{"compound": "rhombohedral Ti6HfC2N5", "space_group": "#160", "system": "(0001) biaxial strain, ε = -2.4%", "method": "MACE-MPA-0 (machine-learned potential)", "elastic strain energy [meV atom⁻¹]": 19.02, "mean biaxial stress (tension positive) [GPa]": -12.90}
{"compound": "monoclinic Ga4InAlP4As2", "space_group": "#8", "system": "(100) biaxial strain, ε = -2%", "method": "GFN1-xTB (tight binding)", "elastic strain energy [meV atom⁻¹]": 8.391, "mean biaxial stress (tension positive) [GPa]": -3.027}
{"compound": "LuScTa2O8", "space_group": "P2", "system": "-2.25% biaxial strain in the (001) plane", "method": "MACE-MPA-0+D3(BJ) (machine-learned potential)", "elastic strain energy [meV atom⁻¹]": 10.90, "mean biaxial stress (tension positive) [GPa]": -6.629}
{"compound": "monoclinic ZrCl4", "space_group": "#13", "system": "[001], [010] shear strain component = +1.2%", "method": "PBE+D3(BJ)", "elastic strain energy [meV atom⁻¹]": 0.095, "stress in shear [GPa]": 0.126}
{"compound": "zinc-blende ZnS", "system": "uniaxial strain ε = +2.4% along [111]", "method": "Stillinger-Weber (force field)", "elastic strain energy [meV atom⁻¹]": 2.199, "σ_uniaxial (tensile > 0) [GPa]": 1.340}
{"compound": "K2WCl6", "space_group": "Fm-3m", "system": "-0.5% biaxial strain in the (001) plane", "method": "SevenNet-0 (machine-learned potential)", "elastic strain energy [meV atom⁻¹]": 0.064, "mean biaxial stress (tension positive) [GPa]": -0.077}
{"compound": "monoclinic Ga2In4P5As", "space_group": "#6", "system": "(100) biaxial strain, ε = +2%", "method": "DFT-PBE", "elastic strain energy [meV atom⁻¹]": 5.470, "mean biaxial stress (tension positive) [GPa]": 1.752}
{"compound": "tetragonal HfO2", "system": "-3% biaxial (001) strain at constant perpendicular cell length", "method": "PET-OMAD-S (machine-learned potential)", "elastic strain energy [meV atom⁻¹]": 39.89, "mean biaxial stress (tension positive) [GPa]": -21.23}
{"compound": "cubic Ni6Y3Si2", "space_group": "#229", "system": "uniaxial strain ε = +2.4% along [111]", "method": "SevenNet-0 (machine-learned potential)", "elastic strain energy [meV atom⁻¹]": 3.946, "σ_uniaxial (tensile > 0) [GPa]": 3.372}
{"compound": "NbW2MoSe8", "space_group": "Pmm2", "system": "-2.4% uniaxial strain along [001]", "method": "GFN1-xTB (tight binding)", "elastic strain energy [meV atom⁻¹]": 4.936, "σ_uniaxial (tensile > 0) [GPa]": -3.569}
{"compound": "chalcopyrite TlCuSe2", "system": "(110) biaxial strain, ε = -1.5%", "method": "PBE+D3(BJ)", "elastic strain energy [meV atom⁻¹]": 3.095, "mean biaxial stress (tension positive) [GPa]": -1.300}
{"compound": "tetragonal ScAgSe2", "space_group": "#141", "system": "uniaxial strain ε = +1% along [110]", "method": "MACE-MPA-0 (machine-learned potential)", "elastic strain energy [meV atom⁻¹]": 0.345, "σ_uniaxial (tensile > 0) [GPa]": 0.490}
{"compound": "Al2PAs", "space_group": "R3m", "system": "+3% uniaxial strain along [0001], other dimensions held", "method": "DFT-PBEsol", "elastic strain energy [meV atom⁻¹]": 8.888, "σ_uniaxial (tensile > 0) [GPa]": 4.377}
{"compound": "rhombohedral InCdScO4", "space_group": "#160", "system": "(11-20) biaxial strain, ε = -1%", "method": "PET-OMAD-S (machine-learned potential)", "elastic strain energy [meV atom⁻¹]": 1.398, "mean biaxial stress (tension positive) [GPa]": -1.603}
{"compound": "rhombohedral CuNi2Co", "space_group": "#160", "system": "uniaxial strain ε = -1.2% along [11-20]", "method": "PET-OMat-S (machine-learned potential)", "elastic strain energy [meV atom⁻¹]": 1.280, "σ_uniaxial (tensile > 0) [GPa]": -3.100}
{"compound": "trigonal ordered Ge0.25Si0.75O2", "space_group": "#143", "system": "(0001) biaxial strain, ε = +2.4%", "method": "rigid-ion Morse (force field)", "remark": "doubtful", "elastic strain energy [meV atom⁻¹]": 8.246, "mean biaxial stress (tension positive) [GPa]": 3.328}